Simulation summary

ilmenite sodium metaantimonate (R-3); HSE06; computed smallest direct gap: 4.397 eV [experiment: band gap = 3.6 eV (ilmenite)]
PtPdSi2 (Pmn2_1); r²SCAN; volume: 14.9 Å³/atom